Rb4KF5 (I4/m), (001) surface, 11.1 Å film; HISS (remark: doubtful: it includes the strain energy of another functional's geometry); E_surf 0.17 J/m^2
Cu3Nb2O8 (P-1), N substituting for O (site 4 of 4), 1 in 16; r²SCAN (remark: not the ground state); length of lattice vector a 5.178 angstrom; cell length b 5.458 angstrom; lattice constant c 6.071 angstrom; average distance from the dopant site to its 3 nearest neighbors 1.994 angstrom; relative change in volume per atom -0.231 %
hafnium titanium vanadium silicide (HfTi₂VSi₈) (P1, No. 1), neutral vanadium-on-Si antisite (next to 2 Hf, 2 Si, 2 Ti and 2 V), 36-atom cell; GGA-PBEsol; electronic DOS in a window of about ±0.4 eV centered on the Fermi energy 0.426 states/eV per atom
Co₆Ta₃AsP₅ (P31c, No. 159), far pair; r2SCAN+rVV10 (remark: doubtful: it includes the strain energy of another functional's geometry); defect pairing energy (negative when pairing is favourable) -0.035 eV
zirconium disulphide (R-3m, No. 166), two-dimensional (2D) nanosheet, 3 layers; DFT-LDA; cleaving energy 0.17 J/m^2
Sm2O3 (P-3m1); HSE (remark: doubtful: the run may have ended in a false, metastable or unconverged electronic or spin state); calculated E_gap 0.00 eV; vs observed: Sm2O3 (cubic, Ia-3): band gap 5.0 eV
tantalum disilicide (P3₁12, No. 151), Be substitutional on Si (Be_Si), 1 in 18; PET-OMat-S (machine-learned potential); energy of substitution 0.58 eV
MnAl (Pm-3m), Co substituting for Al, 1 in 16; HSE (remark: doubtful: it includes the strain energy of another functional's geometry); energy of substitution -1.09 eV